Simulation summary

crystal	space group	case	functional	magnetization M [μ_B/atom]
MoFePtNi	I$\bar{4}$m2	-	BEEF-vdW	0.50
ordered Fe$_{2}$Ga$_{0.5}$Al$_{2.5}$	P4/mmm	(110) facet, 8.2 Å film	HSE06 hybrid DFT	0.94